DFT results

formula	system	method	remark	sum of La atomic spin populations [electrons]	sum of O atomic spin populations [electrons]	sum of Sn atomic spin populations [electrons]
A-type La2O3	Sn replacing La, charge state 0, total spin 1/2, approximate point group C3v	HSE	this charge is never the stable one	0.04	0.52	0.44